Calculated properties

Fe5Co2MnNi2 [P4/mmm]
functional: DFT-PBE
net magnetization: 1.88 μB/atom

Sn2Al2O7 [No. 12]
functional: DFT-PBEsol
remark: doubtful: it relaxed to a cell whose proportions differ from the given one's by over 8%
me*: 0.28 m0

Sr3Bi4 [Fdd2]
functional: SevenNet-0 (machine-learned potential)
B0: 24 GPa

SnO2 [No. 180]
functional: DFT-r2SCAN
formation energy from the elements: -1.39 eV/atom
experiment: SnO2 (rutile, P42/mnm): formation enthalpy = -138.8 kcal/mol

ordered PbHf0.5Ti0.5O3 [No. 99]
functional: TPSS
calculated band gap: 2.50 eV

Ga4AlAs5 [Imm2], -1.5% uniaxial strain along [100]
functional: PBE+D3
calculated Eg (direct): 0.592 eV
experiment: Al0.2Ga0.8As (alloy, F-43m): band gap = 1.7 eV (film, host layers of quantum well solar cell)

FeNi [No. 221]
functional: DFT-PBEsol
net magnetization: 1.73 μB/atom
experiment: Fe0.5Ni0.5 (alloy, Fm-3m): saturation moment per atom = 1.56 μB (single crystal, 300 K, disordered, volume magnetization)

Al2AsPO8 [P222]
functional: PBE+D3
me*: 0.68 m0

CoAuAl [P3m1]
functional: EAM (force field)
remark: doubtful: it relaxed to a cell whose proportions differ from the given one's by over 8%
minimum optical phonon frequency ω_min at the Γ point (imaginary modes negative): 79.61 cm-1

Ni4PdMnFe2 [No. 47]
functional: PET-OMat-S (machine-learned potential)
remark: not the ground state; without LO-TO splitting
maximum zone-center phonon frequency (no LO-TO splitting): 274 cm-1

ordered Zr0.5Ti0.5O2 [No. 119], -1% biaxial strain in the (001) plane
functional: DFT-PBEsol
minimum optical phonon frequency ω_min at the Γ point (imaginary modes negative): -84.62 cm-1
average ε∞: 5.577

VCrO4-III, -1.5% uniaxial strain along [001]
functional: SCAN
remark: doubtful
direction-averaged hole mass mh (harmonic mean): 2.055 m0